InGaZnO4 in the amorphous phase, Zn atom (bonded to 4 O; to 5 O without the defect; 3.50 Å from the defect) at an O vacancy holding one H (charge -1; as H on metal; the missing O was bonded to 1 In, 2 Ga and 1 Zn; nearest metals Zn at 1.8 Å, Ga at 2.2 Å, Ga at 2.4 Å, In at 2.5 Å and Ga at 2.9 Å); LAK on r²SCAN geometries (remark: such values missed their lab check; a learned potential made the glass; it may ionize in a larger cell; metals trap two of the electrons, and in HSE06 such forms are almost never as stable as charge +1; includes a lasting rearrangement of the glass); ⁶⁷Zn NMR quadrupolar coupling parameter C_Q: 23.4 MHz
amorphous SiO2 surface bearing 4.1 Si-CH3 groups per square nanometer, etch step (*O)3Si(CH3) + HF(g) + NH3(g) → (*O)3SiF + CH4(g) + NH3(g) (HF replacing CH3, with NH3 as the proton's relay), scission of the 1.84 Å bond at the Si with starting bonds Si-O 1.61, 1.64, 1.66 Å and Si-C 1.84 Å, in-plane cell area 1.45 nm²; r²SCAN+rVV10 (remark: one patch of a glass that a learned potential made; one site of one small amorphous model); vacuum-referenced highest occupied eigenvalue of the slab prior to the step: -7.25 eV; pre-reaction lowest unoccupied energy level of the slab with respect to vacuum: -1.11 eV